DFT results

When the recoil ejection of Cl from the surface of Si₀.₅Ge₀.₅(100)-(2×1) with one H on each dimer atom, then H replaced by Cl at 0.8 per nm² (outermost Cl atom with 1 Cl-Si bond to the surface, recoil along the outward surface normal, 1.22 nm² cell, 0 K) is calculated with r2SCAN (remark: on a coarse k-mesh that may miss the band edges), the calculated VBM–CBM gap of the slab before the recoil kick is 1.69 eV.

When the recoil ejection of Al from the surface of uncovered amorphous Al₂O₃ surface (primary knock-on atom Al, 1.23 Å deeper than the outermost atom, 4 Al–O bonds to the slab, directed along the normal toward vacuum, 1.11 nm² cell, 0 K) is calculated with r2SCAN (remark: a learned potential made the glass; on a coarse k-mesh that may miss the band edges), the calculated VBM–CBM gap of the slab before the recoil kick is 4.39 eV.